crystal  case  functional  remark  shortest C-Mo distance (adsorbate C, surface Mo) [angstrom]
atomic C adsorbed on Mo(110) precovered with 10.7 F per nm²  1.12 nm² cell  rev-vdW-DF2  the layer has a lower arrangement that the search missed  1.96